[RPBE//rev-vdW-DF2] H2O(a) + Br(a) → HBr(a) + OH(a) reaction on the Si-terminated (10-11) slab of hexagonal MoSi2 (remark: the surface itself rearranges): activation barrier from reactants adsorbed at infinite separation = 0.58 eV
[r²SCAN-D4//ωB97X-D3(BJ)] gas-phase DEA reaction CClBr2I + e⁻ → CClBrI⁻ + Br (remark: not checked against measurements): thermochemical onset at 0 K = -0.17 eV
[HISS] O vacancy with added N near the amorphous HfO2/amorphous InGaZn4O7 interface, 0.9 Å into the amorphous InGaZn4O7 from interface 2 (remark: one site in one model; not checked against measurements): binding energy of N relative to a free N atom (positive if bound), charge state 0 before and after binding = 3.69 eV, binding energy of N relative to a free N atom (positive if bound), Fermi level at the CBM of amorphous InGaZn4O7 = 5.00 eV
[HSE06 on r²SCAN geometries] extra Na atom in porous OSG (SiCOH) with CH3:Si = 2:3, Fermi level at mid-gap (remark: not checked against measurements; the glass is a bond-switching model): equilibrium charge state = 1 e
[r²SCAN+rVV10] pristine Ru(0001), (cyclopentadienyl)tris(dimethylamido)hafnium adsorbed on a full inhibitor layer of trichloro(propyl)silane (bound by Si(nPr)Cl3 → SiC3H7Cl* + 2 Cl*; 1.3 per nm²), less one molecule per cell,, 1.57 nm² cell (remark: not checked against measurements; the inhibitors move aside, over an unknown barrier): ΔE_ads for the molecularly adsorbed state (negative = stable) = -3.74 eV
[rev-vdW-DF2//r²SCAN+rVV10] HF adsorbed on hydroxylated tetragonal SrTiO3(001), SrO-terminated, with 3.3 OH bridging two Sr and 3.3 lattice OH per nm², coverage 0.83 per nm², reacted: split into F (on Sr) and H (on O), 1 F-H bond opened (remark: not checked against measurements; the real surface's reconstruction is left out; the surface is metastable, as it has a lower form): energy change on reactive adsorption of the gas-phase molecule (negative if exothermic) = -1.74 eV
[r²SCAN on r²SCAN+rVV10 geometries] amorphous In2O3 network, reaction In-O + H2O → In-OH + H-O of one molecule with one In-O bond, at one 2.07 Å bond picked for a low transition state and for a low product, with the attacked In bonded to 5 O, and the leaving O to 3 In at angles of 90° and 143° to the bond (remark: not checked against measurements; a learned potential made the glass; other bonds change too; the search is unsure in glasses with a metal): ΔE(free molecule + empty glass → pre-reaction complex) = 0.41 eV
[r2SCAN meta-GGA] non-crystalline In–Ga–Zn oxide with [In]:[Ga]:[Zn] = 2:1:1, H atom (neighbours In at 1.79 Å (which has 4 O), In at 2.02 Å (5 O); nearest O at 2.39 and 2.69 Å) at an O vacancy holding two H (charge 0; as two H on metals; the missing O was bonded to 4 In; nearest metals In at 1.9 Å, In at 2.4 Å, In at 2.6 Å, In at 3.5 Å and In at 3.6 Å) (remark: such values missed their lab check, which had only other elements; a learned potential made the glass; includes a lasting rearrangement of the glass): ²H quadrupole coupling C_Q (eQV_zz/h) = 0.046 MHz, η_Q = 0.63
[r2SCAN meta-GGA] amorphous form of InGaZnO4, O atom (bonded to 2 In, 1 Ga and 1 Zn; 2.74 Å from the defect) at interstitial H (charge +1; as a hydroxyl; nearest metals Ga at 2.5 Å, In at 2.7 Å, In at 2.8 Å, Ga at 3.1 Å and In at 3.1 Å) (remark: not checked against measurements; a learned potential made the glass; without the cell's charged background, about 0.2 eV higher per unit of positive charge; with the core hole its sign may differ): initial-state contribution to the O 1s binding energy shift from the average over O atoms in the defect-free film = -0.31 eV, initial-state oxygen 1s core-electron binding energy minus that of the same atom without the defect = 0.02 eV
[HSE06 (relaxed in HSE06)] a-Ga-Zn-O (Ga:Zn = 1:2) containing an O_i defect, at a site where it rests at charge 0 as a peroxide ion, with O bonded to Zn at 1.97 Å, Ga at 2.21 Å, Zn at 2.24 Å, and O bonded to Zn at 1.93 Å, Zn at 2.00 Å (remark: a learned potential made the glass; not checked against measurements, and a related check on crystals missed; one site in one model; includes a lasting rearrangement of the glass): effective U of the defect = -0.68 eV
[ωB97M-V//r²SCAN+rVV10] SiH2(NHtBu)2 adsorbed on bare α-Al2O3(0001), coverage 0.73 per nm², intact (remark: not checked against measurements; partly dissociated, with a bond stretched by over 18%; a bond of the surface opens): electronic adsorption energy ΔE_ads, exothermic negative = -3.29 eV
[r2SCAN meta-GGA] Cl-for-Rh substitution at the Σ5 (310)[001] symmetric tilt grain boundary in RhAl of CsCl type, substituting for Rh 1.2 Å from the boundary plane, one solute atom per 0.84 nm² (remark: not checked against measurements; the solute relaxes over 1 Å off that site): solute binding energy relative to a substitutional site in bulk RhAl, negative if bound = -2.19 eV
[RPBE//rev-vdW-DF2] reaction Cu(vtms)* → Cu* + vtms* on Al-terminated θ-CuAl2(001), vtms: vinyltrimethylsilane, SiC5H12 (remark: the saddle has no imaginary mode on a rigid slab; the surface itself rearranges): forward activation barrier from the adsorbed reactant = 0.56 eV
[PBEsol on HSE06 geometries] beta-Ga2O3 (C2/m), C replacing O, charge +3, spin 1/2, on the O site with 3 Ga at a mean 1.91 Å, about C1 symmetry, nucleus: O with 1 C at 1.40 Å and 2 Ga at 1.95 to 2.04 Å, 1.4 Å from the atom with the most spin (remark: this charge is never the stable one): isotropic hyperfine parameter a for ¹⁷O = -21.6 MHz, axial component of the ¹⁷O hyperfine tensor, (A∥ − A_iso)/2 = -16.0 MHz, ¹⁷O nuclear quadrupole coupling e²Qq/h = 8.05 MHz, spin-up minus spin-down electron count in the atom's Voronoi cell = 0.094 electrons
[r2SCAN meta-GGA] Zr5AlSn3 (P6_3/mcm), r2SCAN structure: ρλ along the a axis at constant λ = 37.6 ×10⁻¹⁶ Ω m², ρ₀λ product along c (constant mean free path approximation) = 12.0 ×10⁻¹⁶ Ω m², ρ_0λ from the directionally averaged conductivity in the constant-mean-free-path approximation = 21.9 ×10⁻¹⁶ Ω m²
[r²SCAN with a full core hole] amorphous In-Ga-Zn oxide (In:Ga:Zn = 5:1:3), O atom (neighbours Zn at 2.01 Å (which has 4 O), In at 2.11 Å (5 O), In at 2.17 Å (7 O), In at 2.30 Å (6 O); 2.51 Å from the defect) at an O vacancy (charge +2; the missing O was bonded to 2 In and 1 Zn; nearest metals Zn at 2.0 Å, In at 2.4 Å, In at 2.5 Å, In at 3.4 Å and In at 3.5 Å) (remark: such values missed their lab check; a learned potential made the glass): change in oxygen K-edge X-ray absorption onset energy from that of the same atom without the defect = 0.02 eV, ΔE_centroid (O K-edge XAS, relative to the same atom without the defect) = -0.09 eV